Simulation summary

With r²SCAN+D3(BJ), we obtain for ordered CuBr0.5I0.5 in P42cm, no. 101 a lowest optical phonon at the zone centre (negative if imaginary) of -42.95 cm⁻¹.
Calculations on TiCu2Al in Fm-3m (+0.8% biaxial strain in the (001) plane) with PET-OMat-S (machine-learned potential) yield a lowest optical phonon at the zone centre (negative if imaginary) of 138.9 cm⁻¹.
Calculations on Ba2Pt2RhAuB4 in C222, no. 21 with PET-OMat-S (machine-learned potential) yield a lowest optical phonon at the zone centre (negative if imaginary) of 42.36 cm⁻¹.
With PET-MAD-S 1.6+D3(BJ) (machine-learned potential), we obtain for TePI in P3m1, no. 156 a lowest optical phonon at the zone centre (negative if imaginary) of 70.02 cm⁻¹.
With PET-OMat-S (machine-learned potential), we obtain for SrAg5 in F-43m (at 0.5 GPa) a lowest optical phonon at the zone centre (negative if imaginary) of 46.53 cm⁻¹.
Calculations on Hg2Zn3S2Te3 in R3m, no. 160 with PET-OMat-S (machine-learned potential) yield a lowest optical phonon at the zone centre (negative if imaginary) of 17.14 cm⁻¹.
Calculations on YPO2S in P3m1, no. 156 with MACE-MPA-0+D3(BJ) (machine-learned potential) (remark: doubtful: it relaxed to a cell whose proportions differ from the given one's by over 8%) yield a lowest optical phonon at the zone centre (negative if imaginary) of -318.7 cm⁻¹.
Calculations on TiSi2-type RuAl2 (-1% biaxial strain in the (100) plane) with PBEsol yield a lowest optical phonon at the zone centre (negative if imaginary) of 130.8 cm⁻¹.